BaMgPbTe3 in P21/m
functional: r2SCAN+rVV10
enthalpy of formation: -1.2 eV atom⁻¹

C2GaGeTa4 in P-6m2
functional: r2SCAN
enthalpy of formation: -0.5 eV atom⁻¹

Ag2ScZn2 in Cm
functional: r2SCAN
enthalpy of formation: -0.2 eV atom⁻¹

CrGeS3 in R-3
functional: r2SCAN+rVV10
enthalpy of formation: -0.7 eV atom⁻¹

Ge4Hf2Nb3 in P21/c
functional: r2SCAN
enthalpy of formation: -0.7 eV atom⁻¹

Cu2IBr3 in Pm
functional: r2SCAN+rVV10
enthalpy of formation: -0.3 eV atom⁻¹

AlO6PbTe in P-31c
functional: r2SCAN
enthalpy of formation: -1.7 eV atom⁻¹

La3AuSiSe7 in P63
functional: r2SCAN+rVV10
enthalpy of formation: -1.7 eV atom⁻¹

Rb3CaSn2Cl9 in P-3m1
functional: r2SCAN+rVV10
enthalpy of formation: -1.9 eV atom⁻¹

Cu4GaY in Cmmm
functional: r2SCAN
enthalpy of formation: -0.3 eV atom⁻¹

Rb2PdI2Br4 in I4/mmm
functional: r2SCAN+rVV10
enthalpy of formation: -1.1 eV atom⁻¹

CaCl5CsTl2 in Immm
functional: r2SCAN+rVV10
enthalpy of formation: -2.0 eV atom⁻¹